DFT results

formula & space group & method & result \\
\hline
Sc3HfRu4 & R-3m & DFT (r2SCAN) & n(Sc 3d) per atom summed over filled states 1.8; centre of gravity of the occupied Sc 3d states with respect to the Fermi energy -1.83 eV; n(Hf 5d) per atom summed over filled states 2.9; centre of gravity of the occupied Hf 5d states with respect to the Fermi energy -2.31 eV; n(Ru 4d) per atom summed over filled states 7.5; centre of gravity of the occupied Ru 4d states with respect to the Fermi energy -1.79 eV \\
YRuSn2 & Cmcm & DFT (r2SCAN) & n(Y 4d) per atom summed over filled states 2.1; centre of gravity of the occupied Y 4d states with respect to the Fermi energy -2.46 eV; n(Ru 4d) per atom summed over filled states 7.6; centre of gravity of the occupied Ru 4d states with respect to the Fermi energy -1.95 eV; n(Sn 5s) per atom summed over filled states 1.3; centre of gravity of the occupied Sn 5s states with respect to the Fermi energy -7.93 eV \\
Mg-In-Sn compound Mg$_6$In$_5$Sn & Cmmm & DFT (r2SCAN) & n(In 5s) per atom summed over filled states 1.5; centre of gravity of the occupied In 5s states with respect to the Fermi energy -5.43 eV; n(In 5p) per atom summed over filled states 2.8; centre of gravity of the occupied In 5p states with respect to the Fermi energy -3.05 eV; n(Sn 5s) per atom summed over filled states 1.7; centre of gravity of the occupied Sn 5s states with respect to the Fermi energy -7.20 eV \\
C8H18N3S3V & P21 & r²SCAN+rVV10 & n(N 2p) per atom summed over filled states 3.2; centre of gravity of the occupied N 2p states with respect to the top of the valence band -5.06 eV; n(H 1s) per atom summed over filled states 0.7; centre of gravity of the occupied H 1s states with respect to the top of the valence band -6.05 eV; n(V 3d) per atom summed over filled states 3.6; centre of gravity of the occupied V 3d states with respect to the top of the valence band -2.15 eV \\
C$_{10}$H$_8$Br$_2$CdCl$_2$N$_2$ & P2$_1$/c & r²SCAN+rVV10 & n(C 2p) per atom summed over filled states 2.8; centre of gravity of the occupied C 2p states with respect to the top of the valence band -4.67 eV; n(Br 4p) per atom summed over filled states 5.0; centre of gravity of the occupied Br 4p states with respect to the top of the valence band -1.86 eV; n(Cl 3p) per atom summed over filled states 5.7; centre of gravity of the occupied Cl 3p states with respect to the top of the valence band -1.06 eV \\
niobium palladium selenide (NbPd$_3$Se$_4$) & P$\bar{4}$3m & r²SCAN+rVV10 & n(Pd 4d) per atom summed over filled states 9.1; centre of gravity of the occupied Pd 4d states with respect to the Fermi energy -3.01 eV; n(Nb 4d) per atom summed over filled states 4.3; centre of gravity of the occupied Nb 4d states with respect to the Fermi energy -3.05 eV; n(Se 4p) per atom summed over filled states 4.3; centre of gravity of the occupied Se 4p states with respect to the Fermi energy -3.81 eV \\
Ba$_2$SiO$_2$S$_2$ & P2$_1$/m & DFT (r2SCAN) & n(Ba 5p) per atom summed over filled states 5.9; centre of gravity of the occupied Ba 5p states with respect to the top of the valence band -11.54 eV; n(Si 3p) per atom summed over filled states 1.3; centre of gravity of the occupied Si 3p states with respect to the top of the valence band -4.32 eV; n(O 2p) per atom summed over filled states 5.2; centre of gravity of the occupied O 2p states with respect to the top of the valence band -2.69 eV \\
calcium manganese iron arsenide (CaMnFeAs$_2$) & I$\bar{4}$m2 & DFT (r2SCAN) & n(Mn 3d) per atom summed over filled states 5.7; centre of gravity of the occupied Mn 3d states with respect to the Fermi energy -2.81 eV; n(Fe 3d) per atom summed over filled states 6.7; centre of gravity of the occupied Fe 3d states with respect to the Fermi energy -2.99 eV; n(As 4s) per atom summed over filled states 1.7; centre of gravity of the occupied As 4s states with respect to the Fermi energy -11.36 eV \\
Ba2SrPt4Sn3 & P-4m2 & DFT (r2SCAN) & n(Sn 5p) per atom summed over filled states 3.1; centre of gravity of the occupied Sn 5p states with respect to the Fermi energy -2.87 eV \\
ditantalum silicide & I4/mcm & DFT (r2SCAN) & n(Ta 5d) per atom summed over filled states 4.1; centre of gravity of the occupied Ta 5d states with respect to the Fermi energy -2.61 eV; n(Si 3p) per atom summed over filled states 2.9; centre of gravity of the occupied Si 3p states with respect to the Fermi energy -4.57 eV \\
LiLa$_2$HO$_3$ & Immm & DFT (r2SCAN) & n(La 5d) per atom summed over filled states 1.3; centre of gravity of the occupied La 5d states with respect to the top of the valence band -2.66 eV; n(La 4f) per atom summed over filled states 0.2; centre of gravity of the occupied La 4f states with respect to the top of the valence band -1.83 eV; n(O 2p) per atom summed over filled states 4.9; centre of gravity of the occupied O 2p states with respect to the top of the valence band -2.16 eV \\
Ce2VWN6 & P21/c & DFT (r2SCAN) & n(W 5d) per atom summed over filled states 3.4; centre of gravity of the occupied W 5d states with respect to the Fermi energy -4.95 eV; n(N 2p) per atom summed over filled states 3.9; centre of gravity of the occupied N 2p states with respect to the Fermi energy -3.69 eV \\
La-Mg-Ga compound La$_3$Mg$_3$Ga$_8$ & Immm & DFT (r2SCAN) & n(Ga 4p) per atom summed over filled states 2.3; centre of gravity of the occupied Ga 4p states with respect to the Fermi energy -2.93 eV \\
Rh-Pt-Ag compound Rh$_2$Pt$_8$Ag & C2/m & DFT (r2SCAN) & n(Rh 4d) per atom summed over filled states 8.1; centre of gravity of the occupied Rh 4d states with respect to the Fermi energy -2.80 eV; n(Pt 5d) per atom summed over filled states 8.9; centre of gravity of the occupied Pt 5d states with respect to the Fermi energy -3.35 eV; n(Ag 4d) per atom summed over filled states 9.8; centre of gravity of the occupied Ag 4d states with respect to the Fermi energy -4.51 eV \\
Au-In-Al compound Au$_5$In$_2$Al & Cm & DFT (r2SCAN) & n(Al 3p) per atom summed over filled states 2.2; centre of gravity of the occupied Al 3p states with respect to the Fermi energy -4.22 eV \\
La$_2$Ir$_4$Ge$_3$As & P$\bar{4}$m2 & DFT (r2SCAN) & n(La 5d) per atom summed over filled states 2.2; centre of gravity of the occupied La 5d states with respect to the Fermi energy -2.99 eV; n(La 4f) per atom summed over filled states 0.2; centre of gravity of the occupied La 4f states with respect to the Fermi energy -2.03 eV; n(Ir 5d) per atom summed over filled states 8.0; centre of gravity of the occupied Ir 5d states with respect to the Fermi energy -3.06 eV \\
Sc$_6$Bi$_3$As$_2$Te & C2/m & DFT (r2SCAN) & n(Sc 3d) per atom summed over filled states 1.8; centre of gravity of the occupied Sc 3d states with respect to the Fermi energy -2.57 eV; n(Bi 6s) per atom summed over filled states 1.7; centre of gravity of the occupied Bi 6s states with respect to the Fermi energy -11.16 eV; n(Bi 6p) per atom summed over filled states 4.0; centre of gravity of the occupied Bi 6p states with respect to the Fermi energy -2.62 eV \\
Ag-In-Ga compound Ag$_3$InGa$_9$ & C2/m & DFT (r2SCAN) & n(Ag 4d) per atom summed over filled states 9.7; centre of gravity of the occupied Ag 4d states with respect to the Fermi energy -5.53 eV; n(In 5s) per atom summed over filled states 1.5; centre of gravity of the occupied In 5s states with respect to the Fermi energy -3.89 eV; n(In 5p) per atom summed over filled states 1.3; centre of gravity of the occupied In 5p states with respect to the Fermi energy -3.59 eV \\
thallium silver mercury chloride (TlAgHgCl$_5$) & C2/c & r²SCAN+rVV10 & n(Tl 6s) per atom summed over filled states 2.0; centre of gravity of the occupied Tl 6s states with respect to the Fermi energy -3.05 eV; n(Tl 6p) per atom summed over filled states 0.7; n(Ag 4d) per atom summed over filled states 9.5; centre of gravity of the occupied Ag 4d states with respect to the Fermi energy -3.33 eV; n(Hg 5d) per atom summed over filled states 10 \\
manganese palladium arsenide (MnPdAs) & P$\bar{6}$2m & DFT (r2SCAN) & n(Mn 3d) per atom summed over filled states 5.5; centre of gravity of the occupied Mn 3d states with respect to the Fermi energy -3.66 eV; n(Pd 4d) per atom summed over filled states 9.2; centre of gravity of the occupied Pd 4d states with respect to the Fermi energy -3.75 eV; n(As 4s) per atom summed over filled states 1.7; centre of gravity of the occupied As 4s states with respect to the Fermi energy -12.08 eV \\
zinc cobalt chloride (ZnCo$_2$Cl$_6$) & C2/c & r²SCAN+U+rVV10 & n(Zn 3d) per atom summed over filled states 10; centre of gravity of the occupied Zn 3d states with respect to the top of the valence band -5.22 eV; n(Co 3d) per atom summed over filled states 7.2; centre of gravity of the occupied Co 3d states with respect to the top of the valence band -2.86 eV; n(Cl 3p) per atom summed over filled states 5.6; centre of gravity of the occupied Cl 3p states with respect to the top of the valence band -1.93 eV \\
Sc-Ag-Ga compound ScAgGa$_6$ & Cmmm & DFT (r2SCAN) & n(Ga 4p) per atom summed over filled states 2.0; centre of gravity of the occupied Ga 4p states with respect to the Fermi energy -3.91 eV \\
Sc4Mg3Au & P4/mmm & DFT (r2SCAN) & n(Sc 3d) per atom summed over filled states 2.0; centre of gravity of the occupied Sc 3d states with respect to the Fermi energy -1.16 eV; n(Au 5d) per atom summed over filled states 9.6; centre of gravity of the occupied Au 5d states with respect to the Fermi energy -5.22 eV \\
Sc-Cu-Al compound Sc$_3$CuAl & Cmcm & DFT (r2SCAN) & n(Sc 3d) per atom summed over filled states 1.9; centre of gravity of the occupied Sc 3d states with respect to the Fermi energy -1.38 eV; n(Cu 3d) per atom summed over filled states 9.7; centre of gravity of the occupied Cu 3d states with respect to the Fermi energy -3.04 eV; n(Al 3p) per atom summed over filled states 2.8; centre of gravity of the occupied Al 3p states with respect to the Fermi energy -2.06 eV \\
Cr2MnGa & Imm2 & DFT (r2SCAN) & n(Ga 4p) per atom summed over filled states 2.7; centre of gravity of the occupied Ga 4p states with respect to the Fermi energy -3.64 eV \\
titanium iridium aluminum boride (Ti$_2$Ir$_5$AlB$_2$) & P4/mbm & DFT (r2SCAN) & n(Ti 3d) per atom summed over filled states 2.8; centre of gravity of the occupied Ti 3d states with respect to the Fermi energy -3.10 eV; n(Ir 5d) per atom summed over filled states 7.9; centre of gravity of the occupied Ir 5d states with respect to the Fermi energy -4.37 eV; n(Al 3p) per atom summed over filled states 2.3; centre of gravity of the occupied Al 3p states with respect to the Fermi energy -5.10 eV \\
Mg-Ni-Ag compound Mg$_5$NiAg$_4$ & P4/mmm & DFT (r2SCAN) & n(Ni 3d) per atom summed over filled states 9.1; centre of gravity of the occupied Ni 3d states with respect to the Fermi energy -1.43 eV; n(Ag 4d) per atom summed over filled states 9.9; centre of gravity of the occupied Ag 4d states with respect to the Fermi energy -5.40 eV \\
SrPuO$_2$Br & P2$_1$/m & r²SCAN+U & n(Pu 6d) per atom summed over filled states 1.3; centre of gravity of the occupied Pu 6d states with respect to the top of the valence band -4.23 eV; n(Pu 5f) per atom summed over filled states 5.2; centre of gravity of the occupied Pu 5f states with respect to the top of the valence band -0.75 eV; n(O 2p) per atom summed over filled states 4.9; centre of gravity of the occupied O 2p states with respect to the top of the valence band -3.54 eV \\
Ba2Ca3Ag4 & P21/c & DFT (r2SCAN) & n(Ba 5p) per atom summed over filled states 6.0; centre of gravity of the occupied Ba 5p states with respect to the Fermi energy -14.33 eV; n(Ag 4d) per atom summed over filled states 9.9; centre of gravity of the occupied Ag 4d states with respect to the Fermi energy -5.03 eV \\
Ti3MnRu2Al3 & P-62m & DFT (r2SCAN) & n(Al 3p) per atom summed over filled states 2.3; centre of gravity of the occupied Al 3p states with respect to the Fermi energy -3.10 eV \\
Ti-Mn-Fe compound Ti$_2$Mn$_3$Fe & P6$_3$/mmc & DFT (r2SCAN) & n(Ti 3d) per atom summed over filled states 2.9; centre of gravity of the occupied Ti 3d states with respect to the Fermi energy -1.67 eV; n(Mn 3d) per atom summed over filled states 5.9; centre of gravity of the occupied Mn 3d states with respect to the Fermi energy -2.24 eV; n(Fe 3d) per atom summed over filled states 6.9; centre of gravity of the occupied Fe 3d states with respect to the Fermi energy -2.10 eV \\
scandium ruthenium iridium silicide (ScRuIrSi) & F$\bar{4}$3m & DFT (r2SCAN) & n(Si 3p) per atom summed over filled states 2.8; centre of gravity of the occupied Si 3p states with respect to the Fermi energy -5.30 eV \\